Calculated properties

interstitial O at the asymmetric 104° grain boundary (2 -3 5)/(-1 0 -1) in MnP-type NiSi, site ranked 111 of 156 from the most stable by a learned potential, 0.79 solute atoms per nm² | GGA-PBEsol (remark: not checked against measurements; may depend on the cell's size) | segregation energy from its most stable site in bulk NiSi (negative if bound): -0.56 eV